Within r²SCAN, Cu12Al3Si (space group P4/mmm) is found to have a reflectance (450 nm) of 51 %, a reflectance (550 nm) of 50 %, a reflectance (633 nm) of 72 % and a reflectance (650 nm) of 74 %.
Within r2SCAN+rVV10, Y4Sb3Te (space group Pm-3m) is found to have a reflectance (450 nm) of 36 %, a reflectance (550 nm) of 35 %, a reflectance (633 nm) of 33 % and a reflectance (650 nm) of 32 %.
Within r²SCAN, Ba2Zn4Ge3Si (space group P-4m2) is found to have a reflectance (450 nm) of 54 %, a reflectance (550 nm) of 50 %, a reflectance (633 nm) of 46 % and a reflectance (650 nm) of 45 %.
Within r²SCAN, CaLa2Rh (space group R-3m) is found to have a reflectance (450 nm) of 41 %, a reflectance (550 nm) of 44 %, a reflectance (633 nm) of 47 % and a reflectance (650 nm) of 48 %.
NbMnGa2 (space group P4/mmm) was studied in r²SCAN, where its reflectance (450 nm) equals 45 %, its reflectance (550 nm) equals 51 %, its reflectance (633 nm) equals 56 % and its reflectance (650 nm) equals 57 %.
MgPd5Zn4 (space group P4/mmm) was studied in r²SCAN, where its reflectance (450 nm) equals 49 %, its reflectance (550 nm) equals 56 %, its reflectance (633 nm) equals 64 % and its reflectance (650 nm) equals 65 %.
YNiP2 (space group I-4m2) was studied in r²SCAN, where its reflectance (450 nm) equals 41 %, its reflectance (550 nm) equals 45 %, its reflectance (633 nm) equals 43 % and its reflectance (650 nm) equals 43 %.
Ca2Ni2Si (space group C2/c) was studied in r²SCAN, where its reflectance (450 nm) equals 49 %, its reflectance (550 nm) equals 54 %, its reflectance (633 nm) equals 58 % and its reflectance (650 nm) equals 59 %.
Within r²SCAN, Nb3Mo3AlSn (space group R3) is found to have a reflectance (450 nm) of 58 %, a reflectance (550 nm) of 56 %, a reflectance (633 nm) of 56 % and a reflectance (650 nm) of 56 %.
BaRh5Sb2 (space group Immm) was studied in r²SCAN, where its reflectance (450 nm) equals 53 %, its reflectance (550 nm) equals 60 %, its reflectance (633 nm) equals 61 % and its reflectance (650 nm) equals 61 %.
Ba2SnAs2 (space group P4/mbm) was studied in r2SCAN+rVV10, where its reflectance (450 nm) equals 42 %, its reflectance (550 nm) equals 42 %, its reflectance (633 nm) equals 39 % and its reflectance (650 nm) equals 38 %.
MgPd8 (space group I4/mmm) was studied in r²SCAN, where its reflectance (450 nm) equals 63 %, its reflectance (550 nm) equals 67 %, its reflectance (633 nm) equals 70 % and its reflectance (650 nm) equals 70 %.